Computed values

Ru(0001), with a quarter layer of O in hcp hollows (2×2), surface Ru atom (bonded to O and 9 Ru, and to Cl of the adsorbate; 1.1 Å below the adsorbate-free surface's top heavy atom; one of 3 alike) beside adsorbed atomic Cl, coverage 0.99 per nm² / r2SCAN ΔSCF on r2SCAN+rVV10 geometries / binding energy Eb of the ruthenium 3d5/2 level with respect to the Fermi energy after calibration to one experimental line: 280.22 eV / Ru 3d5/2 chemical shift referenced to the substrate's own Ru 3d5/2 line: 0.22 eV / initial-state contribution to the Ru 3d5/2 core-level shift relative to the substrate peak: 0.27 eV / relaxation contribution to the Ru 3d5/2 chemical shift with respect to the substrate peak: -0.05 eV
clean RuAl(110) surface, surface Ru atom (bonded to H, 6 Al and 4 Ru, and to C and In of the adsorbate; 0.2 Å above the adsorbate-free surface's top heavy atom; one of 2 alike) beside intact adsorbed InMe3, adsorption density 1.00 nm⁻² / RPBE ΔSCF on r2SCAN+rVV10 geometries (remark: its lab check passed, but had no case like this; its calibration, in a metal, may not carry over; at best metastable, as a reacted form is lower) / binding energy Eb of the ruthenium 3d5/2 level with respect to the Fermi energy after calibration to one experimental line: 278.94 eV